Simulation summary

Calculations on Co_Hf in HfSiO₄ (#141) (charge -2, spin 3/2, about Cs symmetry, nucleus: Hf with 8 O at 2.04 to 2.33 Å, 3.5 Å from the atom with the most spin) with DD-PBE0 on HSE06 geometries (remark: hardly checked against measurements for such a metal; the isotropic part lacks core polarization) yield an A_iso(¹⁷⁷Hf) of -0.71 MHz and a dipolar ¹⁷⁷Hf hyperfine coupling constant T (A∥ = a_iso + 2T) of 0.07 MHz.
With DD-PBE0 on HSE06 geometries, we obtain for a Ti_Hf-Liᵢ pair in monoclinic HfO₂ (charge 0, spin 1/2, about C1 symmetry, nucleus: Hf with 7 O at 2.06 to 2.26 Å, 3.39 Å from the atom with the most spin) (remark: hardly checked against measurements for such a metal; the isotropic part lacks core polarization) an A_iso(¹⁷⁷Hf) of 5.79 MHz and a dipolar ¹⁷⁷Hf hyperfine coupling constant T (A∥ = a_iso + 2T) of 0.23 MHz.
Calculations on a N_O-N_O pair in ordered Hf₀.₅Zr₀.₅O₂ (#7) (polar orthorhombic phase, Hf and Zr in alternate (001) planes, charge +3, spin 1/2, on the O site with 2 Hf and 1 Zr at a mean 2.11 Å and the O site with 2 Hf and 2 Zr at a mean 2.19 Å, about C1 symmetry, nucleus: Hf with 6 O at 1.96 to 2.35 Å and 2 N at 2.21 to 2.70 Å, 2.7 Å from the atom with the most spin) with PBEsol on HSE06 geometries (remark: the isotropic part lacks core polarization) yield an A_iso(¹⁷⁷Hf) of 67.2 MHz and a dipolar ¹⁷⁷Hf hyperfine coupling constant T (A∥ = a_iso + 2T) of 6.85 MHz.